Simulation summary

Au2PdInSb in P3m1
functional: r²SCAN
bulk resistivity × MFP, c direction: 17.48 10⁻¹⁶ Ω m²

Ag2Cu3Ge in R-3m
functional: GGA-PBEsol
bulk resistivity × MFP, c direction: 7.921 10⁻¹⁶ Ω m²